Computed values

Task: estimate the PBEsol on HSE06 geometries result for Y on Hf's site next to Y on Hf's site in HfO2 in Pca21 (charge -1, spin 1/2, about C1 symmetry, nucleus: Y with 7 O at 2.19 to 2.33 Å, part of the defect, 3.86 Å from the atom with the most spin) (remark: this charge is never the stable one; the electron may be partly the host's own).
Answer: spin-up minus spin-down electron count in the atom's Voronoi cell -0.001 electrons